r2SCAN+rVV10 predicts that the etch step (*Si)2(*SiF)SnF + HF(g) → (*Si)(*SiF)SnF2 + *SiH (HF breaking the Sn-Si back bond; Sn in place of the reacting Si atom) on Si(100)-(2×1), with one F on each dimer atom (1.18 nm² cell) (remark: its k-points omit Γ, so the gap may be too wide) has a highest occupied level of the slab (before the step, relative to vacuum) of -6.86 eV and a lowest unoccupied level of the slab (before the step, relative to vacuum) of -5.47 eV.

r2SCAN+rVV10 gives the reaction N-SiH3* + NH2 → N-SiH2* + NH3 (hydrogen abstraction by a radical; following N-H* + SiH3(NiPr2) → N-SiH3* + HNiPr2; the grafted Si is bonded to one NH of the surface) on β-Si3N4(0001) (NH2: 6.0/nm², NH: 6.0/nm²) (1.50 nm² cell) a highest occupied level of the slab (after the step, with any gaseous product gone, relative to vacuum) of -4.30 eV, a lowest unoccupied level of the slab (after the step, with any gaseous product gone, relative to vacuum) of -2.17 eV and a change in the cell's outward dipole (after the step, with any gaseous product gone, from the surface before the step) of -0.05 e Å.

r2SCAN+rVV10 predicts that an initially uncovered monoclinic-phase ZrO2 (-111) facet following adsorption of 6.8 HCl per square nanometre (1.33 nm² cell) (remark: a rebuilt layer, which a real surface needn't reach) has a highest occupied level of the slab (relative to vacuum) of -8.10 eV and a lowest unoccupied level of the slab (relative to vacuum) of -4.54 eV.

HSE06//r2SCAN+rVV10 gives an initially uncovered monoclinic-phase HfO2 (-111) facet following adsorption of 0.8 HF per square nanometre (1.31 nm² cell) (remark: a rebuilt layer, which a real surface needn't reach) a highest occupied level of the slab (relative to vacuum) of -7.38 eV and a lowest unoccupied level of the slab (relative to vacuum) of -1.76 eV.

r2SCAN+rVV10 predicts that a full inhibitor layer of phenol (bound by phenol + OH* → C6H5O* + H2O) on OH-terminated amorphous SiO2 (4.1 OH nm⁻²) (1.45 nm² cell, 4.1 molecules per nm²) (remark: one patch of a glass that a learned potential made; the slab has a lower form; this layer may not form) has a highest occupied level of the slab (relative to vacuum) of -5.48 eV and a lowest unoccupied level of the slab (relative to vacuum) of -1.27 eV.

r2SCAN+rVV10 predicts that the etch step (*Ge)(*GeH)2GeH + H2O(g) → (*Ge)(*GeH)GeH(OH) + *GeH2 (H2O breaking the Ge-Ge chain bond) on hydrogen-terminated germanium (110) with one Ge-H bond per top-layer atom (1.36 nm² cell) (remark: its k-points omit Γ, so the gap may be too wide) has a highest occupied level of the slab (before the step, relative to vacuum) of -4.97 eV and a lowest unoccupied level of the slab (before the step, relative to vacuum) of -2.84 eV.

r2SCAN+rVV10 predicts that the etch step (*Ge)2(*SiH)GeH + F(g) → (*Ge)2(*SiH)Ge• + HF(g) (F• taking H) on Si0.5Ge0.5(100)-(2×1), with one H on each dimer atom (1.22 nm² cell) (remark: its k-points omit Γ, so the gap may be too wide; one random arrangement of the alloy) has a highest occupied level of the slab (before the step, relative to vacuum) of -5.06 eV, a lowest unoccupied level of the slab (before the step, relative to vacuum) of -3.37 eV, a highest occupied level of the slab (after the step, with any gaseous product gone, relative to vacuum) of -4.99 eV and a lowest unoccupied level of the slab (after the step, with any gaseous product gone, relative to vacuum) of -4.10 eV.

r2SCAN+rVV10 predicts that the etch step NF3(g) → F (on 2 Mo) + NF2 (near the surface, with no covalent bond to it) (NF3 breaking its N-F bond) on monolayer MoS2, with one top S in 16 missing (1.40 nm² cell) (remark: its k-points omit Γ, so the gap may be too wide) has a highest occupied level of the slab (before the step, relative to vacuum) of -6.07 eV and a lowest unoccupied level of the slab (before the step, relative to vacuum) of -4.85 eV.

r2SCAN+rVV10 gives the reaction HfCl4 → HfCl3* + Cl* (dissociative adsorption) on bare amorphous Al2O3 (1.11 nm² cell) (remark: one patch of a glass that a learned potential made) a highest occupied level of the slab (before the step, relative to vacuum) of -7.20 eV, a lowest unoccupied level of the slab (before the step, relative to vacuum) of -2.90 eV and a change in the cell's outward dipole (at the transition state, from the surface before the step) of -0.22 e Å.